- rhombohedral CuBeAlO3 [#160], temperature: 300, grain: 20: r2SCAN lattice thermal conductivity along c at 300 K by the Boltzmann equation in r2SCAN 61.39 W/(m K)
- orthorhombic Pt2HfO6 [#58], temperature: 300: r2SCAN lattice thermal conductivity along c at 300 K by the Boltzmann equation in r2SCAN 48.41 W/(m K)
- monoclinic HgCd3Sb3As2P3 [#4]: r2SCAN lattice thermal conductivity along c at 300 K by the Boltzmann equation in r2SCAN 2.12 W/(m K)
- tetragonal AgCuB2Se4 [#82], temperature: 300: r2SCAN lattice thermal conductivity along c at 300 K by the Boltzmann equation in r2SCAN 1.77 W/(m K)